Calculated properties

H-covered AlN(0001)-(2×2) surface with N adatoms, neutral B atom on Al's site, 1.00 nm² cell | r2SCAN+rVV10 | mean length of the B atom's bonds to the host (in the top atomic layer (a covered site)) 1.64 Å | mean host–B bond length, layer 5 1.67 Å